According to PBEsol on HSE06 geometries, Al on Hf's site next to W on Hf's site in monoclinic HfO2 (P21/c) (charge -1, spin 1, about C1 symmetry, nucleus: Hf with 7 O at 2.04 to 2.25 Å, 3.45 Å from the atom with the most spin) has a net spin on the atom (in its Voronoi cell) of 0.011 electrons.